{"compound": "Ti2HfVN4", "space_group": "R3m", "system": "(0001) biaxial strain, ε = +3%", "method": "r2SCAN", "V/N [Å³ per atom]": 10.2}